Computed values

Task: estimate the r2SCAN meta-GGA result for Zr2Pd2AgAuIn2 [P-4m2].
Answer: states at Fermi level with spin-orbit coupling 0.40 per eV per atom

Q: What does r2SCAN meta-GGA give for TaNiIr [C2/m]?
A: The states at Fermi level with spin-orbit coupling is 0.52 per eV per atom and the cohesive energy with spin-orbit coupling is 6.67 eV/atom.